Computed values

- Cs$_2$AgYCl$_6$ [Fm$\bar{3}$m, no. 225], -1% biaxial strain in the (001) plane: MS2 calculated VBM–CBM gap 4.22 eV
- CoNi$_3$Ge$_2$Si$_2$ [Pm, no. 6], +0.5% biaxial strain in the (001) plane: AM05 calculated VBM–CBM gap 0.00 eV